First-principles data

When Al3As2Bi in #156 is calculated with GGA-PBEsol, the formation energy per atom is -0.19 eV atom⁻¹.
We ran PET-MAD-S 1.6+D3(BJ) (machine-learned potential) on Cs2ZnH4 in I4/mmm and found that its formation energy per atom is -0.20 eV atom⁻¹.
We ran HSE06 hybrid DFT on MnSiAl in #131 (remark: doubtful) and found that its formation energy per atom is 0.12 eV atom⁻¹.
When Li2CuAsS4 in #121 is calculated with MACE-MPA-0 (machine-learned potential), the formation energy per atom is -0.59 eV atom⁻¹.